First-principles data

PET-OMat-S (machine-learned potential) predicts that Ti₆IrBi in Pm-3 (at 6 GPa) has an atomic volume of 16.4 Å^3/atom.
r²SCAN+SOC gives Zr₂WSi₂ in P4/mbm an atomic volume of 17.0 Å^3/atom.
hybrid DFT (HSE06) gives Mg₂Ge₂P₃As in Pm an atomic volume of 22.9 Å^3/atom.
vdW-DF predicts that Nb₅WCo₄ in P4/mmm has an atomic volume of 15.4 Å^3/atom.